According to HSE06 on r²SCAN geometries, an In atom (bonded to 5 O; 3.61 Å from the defect) at an O vacancy (charge +2; the missing O was bonded to 1 In and 2 Ga; nearest metals In at 2.1 Å, Ga at 2.6 Å, Ga at 2.6 Å, In at 3.3 Å and Zn at 3.4 Å) in a-InGaZnO4 (low density, 5.53 g/cc) (remark: such values missed their lab check, which had only other elements; a learned potential made the glass; the sign means little, as η is near 1) has a nuclear quadrupole interaction constant C_Q(¹¹⁵In) of 178 MHz.